DFT results

Task: estimate the r2SCAN+D3(BJ) result for Al4GaPAs4 [Imm2] (remark: doubtful).
Answer: mean electron mass 0.33 electron masses

Q: What does WC give for AlGa2As2P [P3m1]?
A: The mean electron mass is 0.11 electron masses.

Task: estimate the GGA-PBEsol result for Bi2ScS4I [C2/m] (remark: doubtful).
Answer: mean electron mass 0.81 electron masses

Q: What does HSE give for GaTlF6 [R-3] (+3% biaxial strain in (0001), no Poisson relaxation)?
A: The mean electron mass is 0.51 electron masses.

Task: estimate the DFT-LDA result for TiNBr (titanium nitride bromide) [R-3m].
Answer: mean electron mass 1.34 electron masses

Q: What does rVV10 give for C10H6Cl2N2S2 [P-1] (external pressure of 2 GPa)?
A: The mean electron mass is 0.76 electron masses.

Task: estimate the GGA-PBEsol result for Mg4CsSbAs2 [P4/mmm] (biaxially strained by +2% in the (100) plane).
Answer: mean electron mass 0.18 electron masses

Task: estimate the LMBJ result for TaLi7O6 [R3] (strained +3% in shear between [11-20] and [1-100]) (remark: doubtful).
Answer: mean electron mass 5.52 electron masses

Q: What does vdW-DF2 give for SnBrI [Pnma]?
A: The mean electron mass is 0.49 electron masses.

Task: estimate the HSE06+D3(BJ) result for C12H6S6 [C2/c] (on the lattice of C12H6Se6).
Answer: mean electron mass 1.75 electron masses

Task: estimate the TASK result for La2Te2S [R-3m] (biaxially strained by +1.5% in the (0001) plane).
Answer: mean electron mass 0.78 electron masses

Task: estimate the r²SCAN result for InRbI4O12 [C2] (biaxially strained by -0.5% in the (001) plane).
Answer: mean electron mass 1.66 electron masses

Q: What does HSE06+D3 give for trigonal Se [P3121]?
A: The mean electron mass is 0.35 electron masses.

Task: estimate the r2SCAN+D3(BJ) result for C6H6S6 [P21/c] (+1.6% uniaxial strain along [010]).
Answer: mean electron mass 1.56 electron masses

Task: estimate the DFT-LDA result for Ga2Si2O7 [C2/m] ([001] axis strained by -3.6%, remaining dimensions unchanged).
Answer: mean electron mass 0.40 electron masses

Q: What does HSE06+D3(BJ) give for GeGaBiSe [P3m1]?
A: The mean electron mass is 0.38 electron masses.

Task: estimate the HSE result for AlScAg2STe3 [P1].
Answer: mean electron mass 0.71 electron masses

Task: estimate the r²SCAN result for Li2SnF6 (lithium hexafluorostannate) [R3].
Answer: mean electron mass 0.86 electron masses

Task: estimate the PBEsol+D3 result for CH4N2O [P21212] (external pressure of 2 GPa).
Answer: mean electron mass 1.63 electron masses

Task: estimate the r²SCAN result for ZrLi3NaSe2S2 [Cmm2] (remark: doubtful).
Answer: mean electron mass 1.11 electron masses

Task: estimate the rVV10 result for C6H4Br2O2S [Pc] (-2% biaxial strain in the (001) plane) (remark: doubtful).
Answer: mean electron mass 0.93 electron masses

Q: What does r²SCAN give for Al4AgCu3O8 [R-3m]?
A: The mean electron mass is 0.67 electron masses.

Task: estimate the HSE06+D3 result for C11H13ClN2O [P-1] ([100] axis strained by +1.5%, remaining dimensions unchanged) (remark: doubtful).
Answer: mean electron mass 4.62 electron masses

Task: estimate the r²SCAN result for WMo3Mg4N8 [Imm2].
Answer: mean electron mass 0.61 electron masses